KIO2F2 (#81) (window: 700 1400) was studied in r2SCAN, where its Raman shift of the strongest line from 700 to 1400 cm⁻¹ equals 811 cm-1, its scattering efficiency S of the strongest band at Raman shifts from 700 to 1400 cm⁻¹ equals 347.4 10⁻⁹ per cm and steradian, its total Raman efficiency S_tot in the 700–1400 cm⁻¹ window without LO lines equals 524.4 10⁻⁹ per cm and steradian, its integrated intensity of the strongest Raman peak between 700 and 1400 cm⁻¹ relative to the whole spectrum equals 38 % and its highest Γ-point phonon frequency without LO–TO splitting equals 849 cm-1.

Within r2SCAN, Sn(SeO3)2 (P-3) (window: 700 1400) is found to have a Raman shift of the strongest line from 700 to 1400 cm⁻¹ of 895 cm-1, a scattering efficiency S of the strongest band at Raman shifts from 700 to 1400 cm⁻¹ of 42.2 10⁻⁹ per cm and steradian, a total Raman efficiency S_tot in the 700–1400 cm⁻¹ window without LO lines of 42.2 10⁻⁹ per cm and steradian, an integrated intensity of the strongest Raman peak between 700 and 1400 cm⁻¹ relative to the total above 50 cm⁻¹ (LO modes excluded) of 5 % and a highest Γ-point phonon frequency without LO–TO splitting of 895 cm-1.

Within PBEsol, TiCa2GeO6 (#148) (window: 700 1400) is found to have a Raman shift of the strongest line from 700 to 1400 cm⁻¹ of 812 cm-1, a scattering efficiency S of the strongest band at Raman shifts from 700 to 1400 cm⁻¹ of 52.0 10⁻⁹ per cm and steradian, a total Raman efficiency S_tot in the 700–1400 cm⁻¹ window without LO lines of 52.0 10⁻⁹ per cm and steradian, an integrated intensity of the strongest Raman peak between 700 and 1400 cm⁻¹ relative to the whole spectrum of 9 % and a highest Γ-point phonon frequency without LO–TO splitting of 812 cm-1.

ZrSO7Se (#143) (window: 700 1400) was studied in PBEsol, where its Raman shift of the strongest line from 700 to 1400 cm⁻¹ equals 974 cm-1, its scattering efficiency S of the strongest band at Raman shifts from 700 to 1400 cm⁻¹ equals 108.1 10⁻⁹ per cm and steradian, its total Raman efficiency S_tot in the 700–1400 cm⁻¹ window without LO lines equals 190.7 10⁻⁹ per cm and steradian, its integrated intensity of the strongest Raman peak between 700 and 1400 cm⁻¹ relative to the whole spectrum equals 16 % and its highest Γ-point phonon frequency without LO–TO splitting equals 1266 cm-1.

Within r2SCAN+rVV10, TiO5Se (#14) (window: 700 1400) is found to have a Raman shift of the strongest line from 700 to 1400 cm⁻¹ of 707 cm-1, a scattering efficiency S of the strongest band at Raman shifts from 700 to 1400 cm⁻¹ of 3828.2 10⁻⁹ per cm and steradian, a total Raman efficiency S_tot in the 700–1400 cm⁻¹ window without LO lines of 4517.5 10⁻⁹ per cm and steradian, an integrated intensity of the strongest Raman peak between 700 and 1400 cm⁻¹ relative to the whole spectrum of 62 % and a highest Γ-point phonon frequency without LO–TO splitting of 1005 cm-1.

Within r2SCAN, olivine YNaGeO4 (window: 700 1400) is found to have a Raman shift of the strongest line from 700 to 1400 cm⁻¹ of 784 cm-1, a scattering efficiency S of the strongest band at Raman shifts from 700 to 1400 cm⁻¹ of 73.5 10⁻⁹ per cm and steradian, a total Raman efficiency S_tot in the 700–1400 cm⁻¹ window without LO lines of 132.8 10⁻⁹ per cm and steradian, an integrated intensity of the strongest Raman peak between 700 and 1400 cm⁻¹ relative to the whole spectrum of 28 % and a highest Γ-point phonon frequency without LO–TO splitting of 839 cm-1.

Within PBEsol, wolframite-type ScTaO4 (P2/c) (window: 700 1400) is found to have a Raman shift of the strongest line from 700 to 1400 cm⁻¹ of 816 cm-1, a scattering efficiency S of the strongest band at Raman shifts from 700 to 1400 cm⁻¹ of 139.9 10⁻⁹ per cm and steradian, a total Raman efficiency S_tot in the 700–1400 cm⁻¹ window without LO lines of 139.9 10⁻⁹ per cm and steradian, an integrated intensity of the strongest Raman peak between 700 and 1400 cm⁻¹ relative to the total above 50 cm⁻¹ (LO modes excluded) of 10 % and a highest Γ-point phonon frequency without LO–TO splitting of 816 cm-1.

ReMg2LiO6 (#146) (window: 700 1400) was studied in r2SCAN, where its Raman shift of the strongest line from 700 to 1400 cm⁻¹ equals 852 cm-1, its scattering efficiency S of the strongest band at Raman shifts from 700 to 1400 cm⁻¹ equals 982.8 10⁻⁹ per cm and steradian, its total Raman efficiency S_tot in the 700–1400 cm⁻¹ window without LO lines equals 982.8 10⁻⁹ per cm and steradian, its integrated intensity of the strongest Raman peak between 700 and 1400 cm⁻¹ relative to the whole spectrum equals 48 % and its highest Γ-point phonon frequency without LO–TO splitting equals 852 cm-1.